Simulation summary

Calculations on LiRhIn2 (Fm-3m, #225) with r2SCAN yield an interband contribution to ε_2 at 3 eV of 13 and an interband contribution to ε_2 at 5 eV of 8.5.

Calculations on Hf5Pd3 (P4/mmm) with r2SCAN yield a DOS at E_F with SOC of 0.72 per eV per atom.

With r²SCAN+rVV10, we obtain for KAuCl2 (R-3m, #166) a ΔE(VB1–VB2) of 0.00 eV.

With r2SCAN, we obtain for Ti3MoMn (Cmcm) a mean Bader charge on titanium atoms of 0.83 e, a mean Bader charge on molybdenum atoms of -1.60 e and a mean Bader charge on manganese atoms of -0.88 e.

Calculations on YSiS3 (P21/c) with r2SCAN yield an electron effective mass m* of 2.00 m₀.

With r2SCAN, we obtain for La2Pt4GaSb3 (P-4m2, #115) an absolute value of the nuclear quadrupole coupling constant of gallium of 19.9 MHz and a highest nuclear quadrupole resonance frequency of gallium of 9.93 MHz.

Calculations on La2Rh4GaAs3 (P-4m2, #115) with r2SCAN yield a mean Bader charge on lanthanum atoms of 1.59 e, a mean Bader charge on rhodium atoms of -0.60 e, a mean Bader charge on gallium atoms of 0.32 e and a mean Bader charge on arsenic atoms of -0.37 e.

With r2SCAN, we obtain for Ce3Ru4Ge13 (P42mc) a partial DOS of Ce 5d states at E_F per eV and Ce atom of 0.22, a partial DOS of Ce 4f states at E_F per eV and Ce atom of 1.17, a partial DOS of Ru 4d states at E_F per eV and Ru atom of 0.37, a partial DOS of Ge 4s states at E_F per eV and Ge atom of 0.031 and a partial DOS of Ge 4p states at E_F per eV and Ge atom of 0.26.

Calculations on Cs4ScNp3S8 (R-3m, #166) with r²SCAN+rVV10 yield a Cs 5p orbital occupancy per atom of 5.9, a centre of gravity of the occupied Cs 5p states with respect to the top of the valence band of -9.96 eV, a Sc 3d orbital occupancy per atom of 1.5, a Np 6d orbital occupancy per atom of 1.9, a Np 5f orbital occupancy per atom of 4.2 and a centre of gravity of the occupied Np 5f states with respect to the top of the valence band of -0.74 eV.

With r2SCAN, we obtain for Rh2PtGa2 (P-3m1, #164) a partial DOS of Rh 4d states at E_F per eV and Rh atom of 0.62, a partial DOS of Pt 5d states at E_F per eV and Pt atom of 0.24, a partial DOS of Ga 4s states at E_F per eV and Ga atom of 0.045 and a partial DOS of Ga 4p states at E_F per eV and Ga atom of 0.20.

Calculations on Ca7SiN6 (Pbcn, #60) with r²SCAN shifted to the HSE06 gap yield an optical absorption edge at 1 μm⁻¹ (direct transitions only) of 3.19 eV, a calculated absorption onset relative to the band gap of 0.31 eV, an optical absorption edge at 10 μm⁻¹ (direct transitions only) of 3.77 eV, an optical absorption coefficient for vertical transitions at a wavelength of 589 nm of 0.00 per μm and an ideal solar conversion efficiency of a 0.5 micron thick PV cell without phonon-assisted absorption of 3.4 %.

Calculations on Co2NiPd6 (C2/m) with r2SCAN yield a saturation magnetic polarisation J_s of 0.66 T and a spin polarization at the Fermi level of -65 %.

With r2SCAN, we obtain for Ta4W5 (P-3m1, #164) a bulk modulus K of 264 GPa.

Calculations on Cu2GeSe3 (Cc, #9) with HSE06+SOC yield a m_e* (lightest direction) of 0.075 m₀, a conduction-band effective mass along the heaviest axis of 0.11 m₀, a m*_DOS (electrons) of 0.087 m₀, a N_C (300 K) of 6.4e+17 cm^-3, a hole eff. mass of 0.39 m₀ and a minimum hole effective mass over all directions of 0.16 m₀. Experiment gives Cu2GeSe3 (Imm2) a hole mass of 0.4 m_e.

Calculations on ScRu2Sn (Fm-3m, #225) with r2SCAN yield a mean Sc Bader volume of 9.6 Å3, a mean Ru Bader volume of 19.3 Å3 and a mean Sn Bader volume of 16.8 Å3.

With HSE06, we obtain for HoHSe (P-6m2, #187) (remark: 4f levels left out) a calculated E_g (direct) of 2.73 eV.